| crystal | space group | system | method | remark | result |
|---|---|---|---|---|---|
| gas-phase dissociative electron attachment e⁻ + SiMe2(OEt)2 → SiMe(OEt)2 + CH3⁻ | - | - | r²SCAN-D4//ωB97X-D3(BJ) | not checked against measurements | 0 K thermochemical threshold energy 3.86 eV |
| monoclinic HfO2 | P21/c | N–C defect pair (N_O–C_O), charge +3, on the O site with 3 Hf at 2.04 to 2.14 Å, atom: N with 1 C at 1.18 Å and 3 Hf at 2.33 to 2.77 Å, part of the defect | PBEsol ΔSCF on r²SCAN geometries | such values missed their lab check | N 1s core-level binding energy shift relative to substitutional N on the O site in charge state -1 4.54 eV |
| Rh | Fm-3m | B at an interstitial site | r2SCAN meta-GGA | - | Ω_rel (supercell size: 216 sites) 9.2 Å3; distance from the point-defect atom to the closest rhodium atom 2.03 Å; net atomic charge of the B defect atom from Bader analysis 0.30 e |
| OH-terminated amorphous SiO2 (4.1 OH nm⁻²) | - | isopropoxodimethylaluminium adsorbed on a full inhibitor layer of (dimethylamino)trimethylsilane (bound by SiMe3(NMe2) + H* → SiC3H9* + C2H7N; 2.8 per nm²), cell footprint 1.45 nm², gas pressure set to 10 Pa | transition-state theory on ωB97M-V//r²SCAN+rVV10 | not checked against measurements; one patch of a glass that a learned potential made; the slab has a lower form; with estimated vibrations | log10(equilibrium coverage) of the molecularly adsorbed species at 250 °C, as a fraction of sites and with reactions neglected -7.1 |